| Crystal | Case | Method | Remark | Average ECN of Y | Average nearest-neighbor bond length of Y [Å] | Mean QTAIM charge of Y [e] | Distance between the closest pair of Y and H atoms [Å] | avg. bond-vector change (far from dopants) [Å] |
|---|---|---|---|---|---|---|---|---|
| substrate-free ZrO2 film 6 cation layers thick, cut parallel to the (001) plane of the monoclinic P21/c crystal | 2×1 cell, bare, doped with 1 Y for Zr and 1 interstitial H per 54 Å² cell, dopants in the middle layers | r2SCAN+rVV10 | not checked against measurements | 6.6 | 2.299 | 2.25 | 2.60 | 0.07 |